First-principles data

## Br4LiSc in Pmc21
DD-r2SCANH with spin-orbit coupling results
calculated E_g: 4.58 eV